GaAlCuLiSe4 (space group I-4, #82)
functional: HSE06 hybrid DFT
electron effective mass: 0.19 electron masses